Calculated properties

MoSe2, atomically thin sheet, in-plane εxx = εyy = +3%; Stillinger-Weber (force field); lowest ω_opt(Γ) (< 0 if imaginary) 166.4 1/cm